Crystal & Case & Theory & Remark & Quadrupole coupling C_Q of ⁷¹Ga [MHz] & Field-gradient asymmetry η \\
\hline
amorphous InGaZnO4 of low density (5.53 g/cm³) & Ga atom (bonded to 4 O; 3.51 Å from the defect) at an O vacancy holding one H (charge -1; as H on metal; the missing O was bonded to 4 In; nearest metals In at 1.9 Å, In at 2.0 Å, In at 2.5 Å, In at 2.7 Å and Ga at 3.6 Å) & r2SCAN meta-GGA & such values missed their lab check; a learned potential made the glass; metals trap two of the electrons, and in HSE06 such forms are almost never as stable as charge +1; includes a lasting rearrangement of the glass & -12.0 & 0.59 \\